DFT results

| Formula | System | Method | Remark | Nuclear quadrupole coupling constant C_Q of ⁶⁷Zn [MHz] |
|---|---|---|---|---|
| amorphous Ga-Zn oxide (Ga:Zn = 1:2) | Zn atom (bonded to 4 O; 3.92 Å from the defect) at an O vacancy (charge +2; the missing O was bonded to 1 Ga and 3 Zn; nearest metals Zn at 2.1 Å, Zn at 2.3 Å, Zn at 2.5 Å, Ga at 3.1 Å and Zn at 3.3 Å) | HSE06 on r2SCAN geometries | such values missed their lab check; a learned potential made the glass; includes a lasting rearrangement of the glass; the sign means little, as η is near 1 | -36.3 |
| amorphous gallium-zinc oxide (1:5 Ga:Zn) | Zn atom (bonded to 4 O; 2.69 Å from the defect) at an O vacancy holding one H (charge +1; as H on metal; the missing O was bonded to 5 Zn; nearest metals Zn at 1.9 Å, Zn at 2.3 Å, Zn at 2.3 Å, Zn at 2.4 Å and Zn at 2.7 Å) | LAK on r2SCAN geometries | such values missed their lab check; a learned potential made the glass | 37.8 |
| amorphous indium-zinc oxide (1:2 In:Zn) | Zn atom (bonded to 4 O; to 5 O without the defect; 3.21 Å from the defect) at interstitial H (charge -1; as H on metal; nearest metals Zn at 1.6 Å, In at 1.9 Å, Zn at 2.1 Å, Zn at 2.6 Å and Zn at 3.2 Å) | LAK on r2SCAN geometries | such values missed their lab check; a learned potential made the glass; usually not the lowest form at this charge | 29.9 |
| amorphous In-Zn oxide (In:Zn = 1:5) | Zn atom (bonded to 3 O and 1 H; to 4 O without the defect; 1.89 Å from the defect) at an O vacancy holding two H (charge +2; as one H on metal and a hydroxyl; the missing O was bonded to 4 Zn; nearest metals Zn at 1.7 Å, Zn at 2.0 Å, Zn at 2.2 Å, Zn at 2.6 Å and In at 3.1 Å) | HSE06 on r2SCAN geometries | such values missed their lab check; a learned potential made the glass; includes a lasting rearrangement of the glass | 27.7 |
| amorphous oxide with a metal composition of In:Ga:Zn = 2:1:3 | Zn atom (bonded to 4 O at 1.93 to 1.99 Å), melt-quench model no. 3, without defects | r2SCAN with semicore states | such values missed their lab check; a learned potential made the glass | 26.5 |